HSE06 predicts that cubic Nb-Co-Ir-Pb compound Nb4Co3IrPb4 (space group P-43m, no. 215) has a volume of 18.5 Å³ per atom.

HISS predicts that the (100) tetragonal Co-Ag-Cu compound Co3Ag2Cu2 surface (space group I4mm, no. 107) (6.6 Å thick layer) has a calculated E_gap of 0.00 eV.